Simulation summary

| crystal | space group | system | theory | remark | E_vac − E_CBM [eV] | measured |
|---|---|---|---|---|---|---|
| W2Mo3S6Se4 | #8 | two-dimensional (2D) nanosheet, 1 layer | optB88-vdW | - | 4.17 | - |
| TiSnS3Se | #8 | two-dimensional (2D) nanosheet, 1 layer | HISS | doubtful | 6.26 | - |
| HfTiS4 | P21 | (100) surface, 17.4 Å film | r2SCAN meta-GGA | - | 5.63 | - |
| KBiSSe | #160 | (11-20) surface plane, 8.3 Å film | HSE06 hybrid DFT | - | 2.23 | - |
| Ca2LaTaO6 | C2/m | (010) surface, 8.8 Å film | r2SCAN meta-GGA | doubtful: the cells may differ in a second way, such as a distortion that only some of them made, so their differences needn't come from the stated change | 3.44 | - |
| MgCdZnSe3 | #44 | (010) surface plane, 8.3 Å film | r2SCAN meta-GGA | - | 3.78 | - |
| Zr2N2O | #12 | (001) surface plane, 12.2 Å film | HSE06 hybrid DFT | - | 2.95 | - |
| GeRhTe3 | #148 | two-dimensional (2D) nanosheet, 3 layers | rMS-RPBEl | - | 4.27 | - |
| AsSeCl | - | neutral Cl vacancy in a sheet, 36-atom cell | DFT (PBEsol) | doubtful | 4.60 | - |
| TlCO2H | #52 | (001) surface plane, 5.8 Å film | WC | - | 3.43 | - |
| B1 lead telluride | - | (110) surface plane, 11.4 Å film | DFT (PBEsol) | - | 4.30 | PbTe (Fm-3m): electron affinity = 4.6 eV |
| InSbTe3 | Pnma | sheet, 4 layers | r2SCAN+D3(BJ) | - | 4.40 | - |
| Na3NbSe4 | I-43m | (001) surface, 18.4 Å film | MS2 | - | 4.30 | - |
| cesium lead iodide | #63 | (110) surface plane, 9.0 Å film | HSE06 hybrid DFT | - | 2.84 | - |
| AgZn2GaO4 | #121 | (100) surface plane, 4.8 Å film | HSE06 hybrid DFT | - | 5.15 | - |
| LiFeAl2O6 | #12 | (010) surface plane, 4.2 Å film | DFT (PBEsol) | not the ground state | 5.74 | - |
| KAuC2 | #123 | (110) surface plane, 14.9 Å film | BEEF-vdW | - | 3.11 | - |
| CoCl3 | C2/m | sheet, 2 layers | HSE06 hybrid DFT | - | 4.83 | - |
| RbAg3Te2 | #12 | (110) surface plane, 13.0 Å film | TM | - | 3.13 | - |
| Cd6SSe4Te | C2 | (100) surface, 6.5 Å film | DFT-LDA | - | 4.29 | - |
| BaSn2Te3 | #2 | (010) surface plane, 7.0 Å film | HSE12s | - | 4.57 | - |
| antifluorite rubidium oxide | #225 | (110) surface plane, 4.7 Å film | r2SCAN meta-GGA | - | 0.96 | - |
| indium monosulfide | #166 | two-dimensional (2D) nanosheet, 3 layers | OFR2 | - | 4.60 | - |
| RbLiO | #62 | (110) surface plane, 9.2 Å film | HSE06 hybrid DFT | - | 0.88 | - |
| Sc2CS | #194 | (11-20) surface plane, 5.1 Å film | rev-vdW-DF2 | - | 3.79 | - |
| barium molybdate | #11 | (001) surface plane, 7.5 Å film | HLE16 | - | 3.10 | - |
| KGeF3 | - | thin film exposing the (100) face, about 14 Å thick (on the ordered crystal's own axes) | HSE06 hybrid DFT | - | 1.35 | - |
| SrAg2Te2 | #15 | (001) surface plane, 6.8 Å film | r2SCAN meta-GGA | - | 3.49 | - |
| Sc2BiSbTe6 | Pm | sheet, 2 layers | TM | doubtful | 3.43 | - |
| RbScS2 | #166 | (11-20) surface plane, 9.5 Å film | DFT (PBEsol) | - | 2.63 | - |
| Cd4HgS4Te | #44 | (100) surface plane, 8.5 Å film | HSE06 hybrid DFT | - | 4.11 | - |
| AlB2As3 | I-4m2 | (100) surface, 3.5 Å film | HSE06 hybrid DFT | - | 3.78 | - |